Simulation summary

formula & symmetry & case & method & remark & result \\
\hline
HfCl4 adsorbed on zinc-blende ZnS(110), with one H2S for each top Zn, a third of them split into SH and H & - & coverage 0.82 per nm², reacted: HfSH2Cl4 (with H2S from the surface, on S and Zn) & r2SCAN+rVV10 & not checked against measurements; other products may be lower & adsorption energy of the reacted state relative to the gas-phase molecule (negative if exothermic) -1.22 eV \\
chlorine incorporated in place of oxygen in a low-density amorphous InGaZnO$_{4}$ network (mass density 5.53 g/cm³) & - & at an O site originally bonded to Ga at 1.85 Å, Zn at 1.93 Å, In at 2.14 Å, Fermi level at the conduction band minimum, against ½Cl2 and ½O2 & r2SCAN & a learned potential made the glass; not checked against measurements; one site in one model; includes a lasting rearrangement of the glass & E$_{f}$ (q = +1) 0.62 eV \\
wolfram (W) & - & r2SCAN structure & r2SCAN & - & areal ballistic conductance for transport normal to the (001) plane 0.884 ×10¹⁵ S/m²; areal ballistic conductance for transport normal to the (110) plane 0.802 ×10¹⁵ S/m²; areal ballistic conductance for transport normal to the (111) plane 0.844 ×10¹⁵ S/m² \\
Ir(111), with a quarter layer of O in fcc hollows (2×2) & - & C atom (bonded to 3 H and C; one of 2 alike) of intact adsorbed AlMe2(OiPr), coverage 0.98 per nm² & r2SCAN ΔSCF on r2SCAN+rVV10 geometries & its lab check passed, but had no case like this; at best metastable, as a reacted form is lower & C 1s binding energy (referenced to the Fermi level, calibrated to one measured line) 283.78 eV \\
HfO2 & Pca21 & Ta on Hf's site, net spin 1 μB at charge 0 and 2 μB at charge -1 & HISS & such barriers missed their lab check, and real ones can be far lower & classical thermal barrier for electron capture from the 1D configuration-coordinate model, starting charge state 0 0.02 eV; Marcus barrier for electron capture in charge state 0 0.01 eV \\
amorphous GeO2 & - & reaction Ge-O + H2O → Ge-OH + H-O of one molecule with one Ge-O bond, at one 1.75 Å bond picked for a low transition state, with the attacked Ge bonded to 4 O, and the leaving O to 2 Ge at an angle of 126° to the bond & transition-state theory on r2SCAN+rVV10 & not checked against measurements; a learned potential made the glass; no tunnelling or back reaction & lg A at 25 °C (prefactor A in s⁻¹, incl. ZPVE contribution) 14.5; log10 of the rate constant in s⁻¹ from the pre-reaction complex at 400 °C 8.7; log10 of the rate in s⁻¹, normalized per bond, at the equilibrium gas loading for 1 bar and 400 °C 5.7; lg A at 400 °C (prefactor A in s⁻¹, incl. ZPVE contribution) 13.5; log10 of the rate constant in s⁻¹ from the pre-reaction complex at 900 °C 10.4; log10 of the rate in s⁻¹, normalized per bond, at the equilibrium gas loading for 1 bar and 900 °C 5.4 \\
Si–N bond scission in aqueous Si(NH$_{2}$)$_{3}$-NHSi(CH$_{3}$)$_{3}$, a molecular model of SiCN, by H2O with the aid of H$_{3}$PO$_{4}$ & - & 3 further explicit waters, etchant at 1 mol/L, associative path & PBE0-D3(BJ)/SMD//B3LYP-D4 & this method missed its lab check & relative Gibbs energy of the post-reaction complex (25 °C, separated reactants as zero) -124.2 kJ/mol \\
Pt(CH$_{3}$)$_{2}$···N$_{2}$H$_{4}$ precursor complex on the gas-phase oxidative-addition pathway to Pt(CH$_{3}$)$_{2}$(NH$_{2}$)$_{2}$ & - & singlet & ωB97M-V//ωB97X-D3(BJ) & not checked against measurements & H$_{rel}$ (298 K, separated reactants as zero) -102.0 kJ/mol \\
α-cristobalite SiO$_{2}$(101) with 4.9 Q3 silanols (single Si-OH) per nm² & - & reaction O-HfCl3* + tBuOH → O-HfCl2(OtBu)* + HCl (co-reactant's ligand exchange; following O-H* + HfCl4 → O-HfCl3* + HCl; the grafted Hf is bonded to one O and one OH of the surface), 1.63 nm² cell & r2SCAN+rVV10 & not checked against measurements & energy of adsorption before reaction, with negative values for bound states -1.16 eV; E(separated products) − E(separated reactants) 0.06 eV; reaction energy ΔE, separated reactants → separated products, at the most favorable site found -0.15 eV; product-complex energy relative to the separated reactants (products adsorbed, not yet desorbed) -0.41 eV; desorption energy of the gas-phase product 0.46 eV \\
Al(CH$_{2}$CHCH$_{2}$)Cl$_{2}$ adsorbed on the Al/Ir termination of IrAl(110) & - & - & detailed balance with unit sticking on r2SCAN+rVV10//rev-vdW-DF2 & the same calculation in rev-vdW-DF2 missed its lab check on binding energies & common logarithm of the desorption rate coefficient k$_{des}$ in s⁻¹ at 200 °C -14.9; common logarithm of the desorption rate coefficient k$_{des}$ in s⁻¹ at 300 °C -9.0; common logarithm of the desorption rate coefficient k$_{des}$ in s⁻¹ at 400 °C -4.8 \\
Cl-covered Si$_{0.75}$Ge$_{0.25}$(001)-2×1, coherently strained to Si (−1.0% in-plane strain) & - & reaction H2(g) + Cl* → H* + HCl(g) (exchange with a surface group; the two bonds swap partners) at a surface Si atom, 2.36 nm² cell & transition-state theory on r2SCAN+rVV10 & not checked against measurements; one random arrangement of the alloy & lg(r/s⁻¹) per free surface site, gas → TS, 1 Torr, 400 °C -10.6; lg(r/s⁻¹) per free surface site, gas → TS, 1 Torr, 600 °C -7.2; lg(r/s⁻¹) per free surface site, gas → TS, 1 Torr, 800 °C -5.0; lg(r/s⁻¹) per free surface site, gas → TS, 1 Torr, 1000 °C -3.5 \\
solution-phase step [Hg(NH$_{3}$)$_{4}$]²⁺ + NH$_{3}$ → [Hg(NH$_{3}$)$_{5}$]²⁺ (solvent: water) & - & - & ωB97M-V/SMD//B3LYP-D4 with 12 explicit outer waters & this method missed its lab check; the method's mean absolute error on like measurements is 1.8 log units & base-10 logarithm of the binding constant K at 25 °C -0.2; standard Gibbs energy of reaction (Δ$_{r}$G°) at 25 °C 1.0 kJ/mol \\